Relaxed structures from a DFT study of the reaction Sb(CH3)3(g) → Sb(CH3)2* + CH3* (dissociative adsorption; Sb(CH3)2 goes to the Si rest atom and CH3 to the Si adatom) at an adatom and the nearest rest atom (bare Si and bare Si) on clean Si(111)-2×2 with adatoms

They can include metastable forms and reference structures, such as a clean host or a free molecule. Learned potentials proposed many of the starting structures, and made any amorphous part.

A slab (C3H21SbSi99, net moment 2 μB), relaxed in r2SCAN+rVV10 with the first 36 atoms held:
124
Lattice="13.3149 0 0 6.6575 11.5311 0 0 0 30" pbc="T T F"
H 0 0 6
H 6.657 0 6
H 3.329 1.922 6
H 9.986 1.922 6
H 6.658 3.844 6
H 13.315 3.844 6
H 3.329 5.766 6
H 9.986 5.766 6
H 6.657 7.687 6
H 13.315 7.687 6
H 9.986 9.609 6
H 16.644 9.609 6
Si 0 0 7.49
Si 6.657 0 7.49
Si 3.329 1.922 7.49
Si 9.986 1.922 7.49
Si 6.658 3.844 7.49
Si 13.315 3.844 7.49
Si 3.329 5.766 7.49
Si 9.986 5.766 7.49
Si 6.657 7.687 7.49
Si 13.315 7.687 7.49
Si 9.986 9.609 7.49
Si 16.644 9.609 7.49
Si 2.219 0 8.275
Si 8.877 0 8.275
Si 5.548 1.922 8.275
Si 12.205 1.922 8.275
Si 2.219 3.844 8.275
Si 8.877 3.844 8.275
Si 5.548 5.766 8.275
Si 12.205 5.766 8.275
Si 8.877 7.687 8.275
Si 15.534 7.687 8.275
Si 5.548 9.609 8.275
Si 12.205 9.609 8.275
Si 2.212 0.005 10.636
Si 5.548 1.922 10.586
Si 12.207 1.922 10.637
Si 15.527 3.84 10.636
Si 8.876 3.852 10.636
Si 5.555 5.77 10.636
Si 12.205 5.765 10.59
Si 8.876 7.686 10.637
Si 15.533 7.689 10.637
Si 5.548 9.609 10.59
Si 12.213 9.605 10.637
Si 15.534 11.523 10.637
Si 4.449 0.019 11.384
Si 7.745 1.922 11.384
Si 4.449 3.824 11.383
Si 11.109 3.866 11.401
Si 14.398 5.766 11.401
Si 4.451 7.71 11.401
Si 11.108 7.665 11.401
Si 7.741 9.609 11.401
Si 17.767 11.508 11.401
Si 14.419 1.922 11.451
Si 7.769 5.77 11.451
Si 14.427 9.605 11.452
Si 4.465 0.05 13.734
Si 7.711 1.924 13.733
Si 4.465 3.799 13.731
Si 14.398 1.923 13.825
Si 11.132 3.908 13.755
Si 7.779 5.788 13.825
Si 14.35 5.765 13.754
Si 11.134 7.624 13.756
Si 4.475 7.751 13.754
Si 7.691 9.611 13.755
Si 14.437 9.587 13.826
Si 17.787 11.467 13.755
Si 9.993 1.923 14.201
Si 16.638 5.774 14.203
Si 9.981 9.604 14.196
Si 3.308 1.924 14.591
Si 6.666 3.863 14.591
Si 13.325 11.514 14.591
Si 13.315 0.005 14.667
Si 13.315 3.841 14.668
Si 9.982 5.767 14.667
Si 6.658 7.685 14.666
Si 13.317 7.69 14.668
Si 16.64 9.609 14.668
Si 9.999 1.923 16.48
Si 16.636 5.778 16.48
Si 9.979 9.597 16.477
Si 3.282 1.928 16.982
Si 6.679 3.887 16.981
Si 13.34 11.494 16.983
Si 13.233 3.958 17.072
Si 10.127 5.778 17.071
Si 13.259 7.557 17.073
Si 6.595 7.814 17.071
Si 16.781 9.595 17.072
Si 19.886 11.419 17.072
Si 5.548 1.924 17.546
Si 8.987 0.105 17.618
Si 12.078 1.924 17.612
Si 8.984 3.738 17.614
Si 15.57 3.995 17.62
Si 5.398 5.807 17.619
Si 15.599 7.576 17.613
Si 8.935 7.791 17.602
Si 12.065 9.567 17.61
Si 8.91 11.389 17.608
Si 12.205 5.765 18.174
Si 5.547 9.609 18.17
Si 9.997 1.924 19.006
Si 16.637 5.777 19.016
Si 9.977 9.598 18.98
Sb 5.55 1.93 20.128
H 7.56 0.247 20.702
H 3.086 1.034 20.697
H 3.084 2.818 20.693
H 7.54 3.647 20.669
H 5.979 4.51 20.719
H 12.675 10.881 20.697
C 6.519 0.26 21.023
C 3.619 1.927 21.02
C 6.51 3.607 21.018
H 6.456 0.363 22.105
H 3.738 1.93 22.102
H 6.479 3.488 22.101

A slab (C3H21SbSi99), relaxed in r2SCAN+rVV10 with the first 36 atoms held:
124
Lattice="13.3149 0 0 6.6575 11.5311 0 0 0 30" pbc="T T F"
H 0 0 6
H 6.657 0 6
H 3.329 1.922 6
H 9.986 1.922 6
H 6.658 3.844 6
H 13.315 3.844 6
H 3.329 5.766 6
H 9.986 5.766 6
H 6.657 7.687 6
H 13.315 7.687 6
H 9.986 9.609 6
H 16.644 9.609 6
Si 0 0 7.49
Si 6.657 0 7.49
Si 3.329 1.922 7.49
Si 9.986 1.922 7.49
Si 6.658 3.844 7.49
Si 13.315 3.844 7.49
Si 3.329 5.766 7.49
Si 9.986 5.766 7.49
Si 6.657 7.687 7.49
Si 13.315 7.687 7.49
Si 9.986 9.609 7.49
Si 16.644 9.609 7.49
Si 2.219 0 8.275
Si 8.877 0 8.275
Si 5.548 1.922 8.275
Si 12.205 1.922 8.275
Si 2.219 3.844 8.275
Si 8.877 3.844 8.275
Si 5.548 5.766 8.275
Si 12.205 5.766 8.275
Si 8.877 7.687 8.275
Si 15.534 7.687 8.275
Si 5.548 9.609 8.275
Si 12.205 9.609 8.275
Si 2.213 0.004 10.635
Si 5.548 1.922 10.586
Si 12.208 1.922 10.637
Si 15.527 3.84 10.637
Si 8.877 3.851 10.635
Si 5.555 5.77 10.636
Si 12.205 5.766 10.592
Si 8.876 7.685 10.637
Si 15.534 7.688 10.636
Si 5.548 9.609 10.592
Si 12.213 9.605 10.636
Si 15.534 11.522 10.636
Si 4.449 0.019 11.382
Si 7.746 1.922 11.382
Si 4.449 3.825 11.385
Si 11.108 3.865 11.401
Si 14.399 5.766 11.402
Si 4.451 7.709 11.401
Si 11.108 7.666 11.402
Si 7.742 9.609 11.401
Si 14.428 9.604 11.45
Si 17.766 11.51 11.402
Si 14.421 1.921 11.451
Si 7.77 5.768 11.451
Si 4.468 0.044 13.73
Si 7.714 1.918 13.73
Si 4.468 3.793 13.734
Si 14.402 1.918 13.825
Si 11.134 3.904 13.755
Si 7.781 5.783 13.825
Si 14.353 5.762 13.755
Si 11.136 7.621 13.757
Si 4.477 7.747 13.754
Si 7.696 9.607 13.754
Si 14.439 9.584 13.823
Si 17.792 11.463 13.757
Si 9.997 1.918 14.2
Si 16.642 5.769 14.202
Si 9.984 9.598 14.2
Si 3.312 1.918 14.591
Si 6.669 3.856 14.592
Si 13.327 11.511 14.585
Si 0.004 0.001 14.667
Si 13.319 3.836 14.664
Si 9.984 5.762 14.667
Si 6.662 7.68 14.663
Si 13.32 7.688 14.667
Si 16.641 9.605 14.667
Si 10.003 1.911 16.482
Si 3.329 5.765 16.484
Si 9.987 9.589 16.483
Si 3.289 1.916 16.98
Si 6.682 3.875 16.98
Si 13.343 11.483 16.973
Si 13.24 3.947 17.066
Si 10.133 5.772 17.071
Si 13.263 7.551 17.071
Si 6.605 7.804 17.065
Si 16.79 9.587 17.071
Si 19.893 11.406 17.071
Si 5.554 1.911 17.545
Si 8.989 0.091 17.614
Si 12.089 1.911 17.602
Si 8.987 3.735 17.609
Si 15.577 3.978 17.615
Si 5.411 5.796 17.615
Si 15.601 7.574 17.601
Si 8.944 7.783 17.601
Si 12.07 9.557 17.614
Si 8.915 11.382 17.61
Si 12.213 5.754 18.167
Si 5.554 9.596 18.169
Si 10.003 1.916 18.997
Si 16.64 5.773 19.007
Si 9.982 9.592 18.997
Sb 5.551 1.913 20.128
H 7.546 0.212 20.701
H 3.083 1.031 20.698
H 3.088 2.815 20.682
H 7.553 3.614 20.669
H 6 4.492 20.713
H 12.65 10.864 20.708
C 6.507 0.238 21.027
C 3.618 1.925 21.016
C 6.522 3.585 21.016
H 6.449 0.348 22.109
H 3.735 1.933 22.099
H 6.487 3.469 22.099

A slab (C3H21SbSi99, net moment 2 μB), relaxed in r2SCAN+rVV10 with the first 36 atoms held:
124
Lattice="13.3149 0 0 6.6575 11.5311 0 0 0 30" pbc="T T F"
H 0 0 6
H 6.657 0 6
H 3.329 1.922 6
H 9.986 1.922 6
H 6.658 3.844 6
H 13.315 3.844 6
H 3.329 5.766 6
H 9.986 5.766 6
H 6.657 7.687 6
H 13.315 7.687 6
H 9.986 9.609 6
H 16.644 9.609 6
Si 0 0 7.49
Si 6.657 0 7.49
Si 3.329 1.922 7.49
Si 9.986 1.922 7.49
Si 6.658 3.844 7.49
Si 13.315 3.844 7.49
Si 3.329 5.766 7.49
Si 9.986 5.766 7.49
Si 6.657 7.687 7.49
Si 13.315 7.687 7.49
Si 9.986 9.609 7.49
Si 16.644 9.609 7.49
Si 2.219 0 8.275
Si 8.877 0 8.275
Si 5.548 1.922 8.275
Si 12.205 1.922 8.275
Si 2.219 3.844 8.275
Si 8.877 3.844 8.275
Si 5.548 5.766 8.275
Si 12.205 5.766 8.275
Si 8.877 7.687 8.275
Si 15.534 7.687 8.275
Si 5.548 9.609 8.275
Si 12.205 9.609 8.275
Si 2.212 0.004 10.636
Si 5.548 1.922 10.586
Si 12.207 1.922 10.637
Si 15.527 3.84 10.636
Si 8.876 3.852 10.636
Si 5.555 5.77 10.636
Si 12.205 5.766 10.59
Si 8.876 7.686 10.637
Si 15.533 7.689 10.637
Si 5.548 9.61 10.59
Si 12.212 9.605 10.637
Si 15.534 11.523 10.637
Si 4.449 0.019 11.384
Si 7.745 1.922 11.384
Si 4.449 3.825 11.383
Si 11.109 3.866 11.401
Si 14.398 5.766 11.401
Si 4.451 7.71 11.401
Si 11.109 7.665 11.401
Si 7.741 9.609 11.401
Si 17.766 11.509 11.401
Si 14.419 1.922 11.451
Si 7.769 5.77 11.451
Si 14.427 9.605 11.452
Si 4.465 0.049 13.733
Si 7.711 1.923 13.733
Si 4.465 3.798 13.731
Si 14.398 1.923 13.825
Si 11.131 3.909 13.755
Si 7.779 5.789 13.825
Si 14.35 5.766 13.755
Si 11.133 7.625 13.755
Si 4.476 7.752 13.754
Si 7.692 9.611 13.755
Si 14.437 9.588 13.826
Si 17.789 11.467 13.754
Si 9.993 1.923 14.199
Si 16.639 5.774 14.201
Si 9.981 9.604 14.2
Si 3.308 1.924 14.591
Si 6.667 3.863 14.591
Si 13.325 11.514 14.592
Si 13.315 0.005 14.667
Si 13.316 3.841 14.668
Si 9.982 5.767 14.667
Si 6.659 7.686 14.667
Si 13.317 7.691 14.668
Si 16.64 9.609 14.667
Si 10 1.924 16.478
Si 16.636 5.779 16.479
Si 9.979 9.599 16.479
Si 3.282 1.925 16.981
Si 6.679 3.886 16.981
Si 13.337 11.492 16.982
Si 13.233 3.96 17.072
Si 10.127 5.783 17.072
Si 13.256 7.56 17.072
Si 6.599 7.816 17.071
Si 16.783 9.596 17.072
Si 19.889 11.419 17.071
Si 5.547 1.923 17.546
Si 8.985 0.105 17.615
Si 12.081 1.924 17.608
Si 8.984 3.741 17.611
Si 15.57 3.992 17.616
Si 5.401 5.809 17.616
Si 15.597 7.579 17.609
Si 8.938 7.797 17.609
Si 12.061 9.568 17.615
Si 8.913 11.387 17.613
Si 12.205 5.767 18.173
Si 5.548 9.61 18.17
Si 9.999 1.924 18.996
Si 16.637 5.778 19.006
Si 9.978 9.6 19
Sb 5.546 1.925 20.129
H 7.548 0.232 20.698
H 3.08 1.034 20.697
H 3.081 2.819 20.693
H 7.542 3.634 20.67
H 5.985 4.504 20.717
H 12.659 10.875 20.701
C 6.509 0.252 21.023
C 3.614 1.927 21.02
C 6.511 3.599 21.019
H 6.449 0.358 22.105
H 3.733 1.929 22.103
H 6.478 3.482 22.101

A slab (C3H21SbSi99), relaxed in r2SCAN+rVV10 with the first 36 atoms held:
124
Lattice="13.3149 0 0 6.6575 11.5311 0 0 0 30" pbc="T T F"
H 0 0 6
H 6.657 0 6
H 3.329 1.922 6
H 9.986 1.922 6
H 6.658 3.844 6
H 13.315 3.844 6
H 3.329 5.766 6
H 9.986 5.766 6
H 6.657 7.687 6
H 13.315 7.687 6
H 9.986 9.609 6
H 16.644 9.609 6
Si 0 0 7.49
Si 6.657 0 7.49
Si 3.329 1.922 7.49
Si 9.986 1.922 7.49
Si 6.658 3.844 7.49
Si 13.315 3.844 7.49
Si 3.329 5.766 7.49
Si 9.986 5.766 7.49
Si 6.657 7.687 7.49
Si 13.315 7.687 7.49
Si 9.986 9.609 7.49
Si 16.644 9.609 7.49
Si 2.219 0 8.275
Si 8.877 0 8.275
Si 5.548 1.922 8.275
Si 12.205 1.922 8.275
Si 2.219 3.844 8.275
Si 8.877 3.844 8.275
Si 5.548 5.766 8.275
Si 12.205 5.766 8.275
Si 8.877 7.687 8.275
Si 15.534 7.687 8.275
Si 5.548 9.609 8.275
Si 12.205 9.609 8.275
Si 2.212 0.004 10.635
Si 5.548 1.922 10.586
Si 12.208 1.922 10.638
Si 15.527 3.84 10.637
Si 8.877 3.852 10.635
Si 5.555 5.77 10.637
Si 12.206 5.766 10.592
Si 8.876 7.686 10.638
Si 15.534 7.688 10.636
Si 5.548 9.609 10.592
Si 12.213 9.605 10.636
Si 15.534 11.522 10.636
Si 4.449 0.019 11.381
Si 7.746 1.922 11.38
Si 4.449 3.825 11.385
Si 11.108 3.866 11.401
Si 14.399 5.766 11.402
Si 4.451 7.71 11.402
Si 11.108 7.666 11.403
Si 7.742 9.609 11.402
Si 14.428 9.603 11.448
Si 17.766 11.51 11.403
Si 14.421 1.921 11.451
Si 7.77 5.769 11.451
Si 4.468 0.045 13.728
Si 7.713 1.919 13.727
Si 4.467 3.794 13.733
Si 14.403 1.919 13.825
Si 11.134 3.905 13.756
Si 7.781 5.783 13.824
Si 14.354 5.762 13.756
Si 11.136 7.621 13.759
Si 4.477 7.747 13.756
Si 7.695 9.606 13.756
Si 14.44 9.582 13.821
Si 17.791 11.463 13.758
Si 9.996 1.919 14.198
Si 16.642 5.769 14.203
Si 9.984 9.599 14.199
Si 3.312 1.918 14.592
Si 6.669 3.857 14.59
Si 13.327 11.509 14.579
Si 0.004 0.001 14.668
Si 13.319 3.836 14.664
Si 9.983 5.763 14.668
Si 6.662 7.68 14.665
Si 13.321 7.688 14.669
Si 16.641 9.605 14.668
Si 10.007 1.909 16.48
Si 3.329 5.764 16.486
Si 9.986 9.587 16.482
Si 3.29 1.918 16.98
Si 6.682 3.875 16.977
Si 13.344 11.482 16.964
Si 13.244 3.947 17.067
Si 10.133 5.769 17.073
Si 13.265 7.55 17.075
Si 6.603 7.799 17.068
Si 16.788 9.584 17.073
Si 19.895 11.405 17.072
Si 5.557 1.909 17.539
Si 8.989 0.09 17.61
Si 12.091 1.911 17.6
Si 8.986 3.733 17.606
Si 15.579 3.979 17.619
Si 5.408 5.792 17.622
Si 15.603 7.569 17.606
Si 8.943 7.781 17.602
Si 12.072 9.558 17.609
Si 8.917 11.383 17.611
Si 12.214 5.752 18.168
Si 5.554 9.594 18.168
Si 10 1.916 18.99
Si 16.641 5.768 19.022
Si 9.986 9.594 18.991
Sb 5.579 1.904 20.123
H 6.1 4.484 20.637
H 7.559 0.176 20.675
H 3.092 1.065 20.674
H 3.143 2.849 20.724
H 7.62 3.548 20.691
H 12.654 10.847 20.689
C 6.523 0.214 21.008
C 3.651 1.933 21.022
C 6.574 3.571 20.995
H 6.474 0.321 22.091
H 3.772 1.898 22.105
H 6.489 3.498 22.079

A slab (C3H21SbSi99, net moment 2 μB), relaxed in r2SCAN+rVV10 with the first 36 atoms held:
124
Lattice="13.3149 0 0 6.6575 11.5311 0 0 0 30" pbc="T T F"
H 0 0 6
H 6.657 0 6
H 3.329 1.922 6
H 9.986 1.922 6
H 6.658 3.844 6
H 13.315 3.844 6
H 3.329 5.766 6
H 9.986 5.766 6
H 6.657 7.687 6
H 13.315 7.687 6
H 9.986 9.609 6
H 16.644 9.609 6
Si 0 0 7.49
Si 6.657 0 7.49
Si 3.329 1.922 7.49
Si 9.986 1.922 7.49
Si 6.658 3.844 7.49
Si 13.315 3.844 7.49
Si 3.329 5.766 7.49
Si 9.986 5.766 7.49
Si 6.657 7.687 7.49
Si 13.315 7.687 7.49
Si 9.986 9.609 7.49
Si 16.644 9.609 7.49
Si 2.219 0 8.275
Si 8.877 0 8.275
Si 5.548 1.922 8.275
Si 12.205 1.922 8.275
Si 2.219 3.844 8.275
Si 8.877 3.844 8.275
Si 5.548 5.766 8.275
Si 12.205 5.766 8.275
Si 8.877 7.687 8.275
Si 15.534 7.687 8.275
Si 5.548 9.609 8.275
Si 12.205 9.609 8.275
Si 2.212 0.004 10.636
Si 5.548 1.922 10.586
Si 12.207 1.922 10.637
Si 15.527 3.84 10.636
Si 8.876 3.852 10.636
Si 5.555 5.77 10.636
Si 12.205 5.766 10.59
Si 8.876 7.686 10.637
Si 15.533 7.689 10.637
Si 5.548 9.609 10.59
Si 12.212 9.605 10.637
Si 15.534 11.523 10.637
Si 4.449 0.019 11.384
Si 7.745 1.922 11.384
Si 4.449 3.824 11.383
Si 11.109 3.866 11.401
Si 14.398 5.766 11.401
Si 4.451 7.71 11.401
Si 11.109 7.665 11.401
Si 7.741 9.609 11.401
Si 17.766 11.509 11.401
Si 14.42 1.922 11.451
Si 7.769 5.77 11.451
Si 14.427 9.605 11.452
Si 4.465 0.05 13.733
Si 7.711 1.923 13.733
Si 4.465 3.798 13.731
Si 14.398 1.923 13.825
Si 11.132 3.909 13.755
Si 7.779 5.789 13.825
Si 14.351 5.765 13.755
Si 11.134 7.625 13.755
Si 4.475 7.751 13.754
Si 7.692 9.611 13.755
Si 14.437 9.587 13.826
Si 17.788 11.467 13.755
Si 9.993 1.923 14.199
Si 16.639 5.774 14.202
Si 9.981 9.604 14.199
Si 3.308 1.924 14.591
Si 6.666 3.863 14.591
Si 13.325 11.514 14.591
Si 13.315 0.005 14.666
Si 13.316 3.841 14.668
Si 9.982 5.767 14.667
Si 6.659 7.685 14.667
Si 13.317 7.69 14.669
Si 16.64 9.609 14.668
Si 10 1.923 16.478
Si 16.636 5.778 16.48
Si 9.979 9.598 16.478
Si 3.282 1.926 16.982
Si 6.678 3.887 16.981
Si 13.338 11.492 16.982
Si 13.235 3.96 17.072
Si 10.128 5.781 17.072
Si 13.259 7.559 17.073
Si 6.598 7.814 17.071
Si 16.783 9.594 17.072
Si 19.889 11.418 17.071
Si 5.548 1.923 17.546
Si 8.986 0.104 17.614
Si 12.082 1.924 17.608
Si 8.984 3.741 17.612
Si 15.571 3.994 17.619
Si 5.399 5.808 17.618
Si 15.599 7.576 17.613
Si 8.937 7.795 17.607
Si 12.062 9.567 17.614
Si 8.912 11.388 17.611
Si 12.206 5.766 18.174
Si 5.548 9.609 18.17
Si 9.999 1.924 18.995
Si 16.638 5.777 19.014
Si 9.978 9.6 18.993
Sb 5.55 1.925 20.129
H 7.533 0.204 20.679
H 3.066 1.071 20.676
H 3.104 2.854 20.717
H 7.578 3.577 20.718
H 6.054 4.503 20.67
H 12.63 10.872 20.712
C 6.5 0.242 21.02
C 3.619 1.944 21.021
C 6.532 3.589 21.019
H 6.46 0.357 22.103
H 3.738 1.916 22.103
H 6.444 3.503 22.101
